DFT results

## initially adsorbate-free Mo(110) slab with S added at an areal density of 4.8 nm⁻², recoil ejection of MoS from the surface, single trajectory, E_recoil = 11.47 eV, whole-group kick of MoS (shared ligands counted) outward along the normal, 10 Mo-Mo + 1 Mo-S + 2 S-Mo anchoring bonds, Mo depth 1.74 Å below the highest atom, 0.84 nm² cell at 0 K
r²SCAN molecular dynamics results
magnetic moment summed over the atomic spheres of the MoS at 13.99 fs: 0.00 μ_B
magnetic moment summed over the atomic spheres of the MoS at 27.81 fs: 0.00 μ_B
magnetic moment summed over the atomic spheres of the MoS at 42.6 fs: 0.00 μ_B
magnetic moment summed over the atomic spheres of the MoS at 59.45 fs: 1.83 μ_B
magnetic moment summed over the atomic spheres of the MoS at 79.73 fs: 2.60 μ_B
magnetic moment summed over the atomic spheres of the MoS at 105.84 fs: 2.67 μ_B